## tetragonal HfRh2Pt (P4/mmm, tetragonal)
GGA-PBEsol results
E_form: -0.91 eV/atom

## rhombohedral BaRuPb2O6 (R-3, rhombohedral)
OFR2 results
E_form: -1.47 eV/atom

## triclinic RbGaBr6 (P1, triclinic)
revTPSS results
remark: doubtful: it includes the strain energy of another functional's geometry
E_form: -1.02 eV/atom

## cubic Ba2GaNbO6 (Fm-3m, cubic)
mBEEF results
E_form: -2.93 eV/atom

## Cd6ZnTe7 (R3m)
HSE06 results
E_form: -0.59 eV/atom

## cubic HfPdAgAl (F-43m, cubic)
HSE06 results
E_form: -0.54 eV/atom

## NaTlFe2S4 (Cm)
LDA results
remark: not the ground state; doubtful
E_form: -0.63 eV/atom

## triclinic CsKSb2STe2Se (P1, triclinic)
HSE06 results
E_form: -0.68 eV/atom

## trigonal B3GaP4 (P3m1, trigonal)
LDA results
E_form: -0.25 eV/atom

## monoclinic YAgS2 (P2/m, monoclinic)
r2SCAN+D3(BJ) results
E_form: -1.63 eV/atom

## hexagonal ZrHf2B6 (P6/mmm, hexagonal)
GGA-PBEsol results
E_form: -1.08 eV/atom

## trigonal GaB2NAs2 (P3m1, trigonal)
AM05 results
E_form: -0.27 eV/atom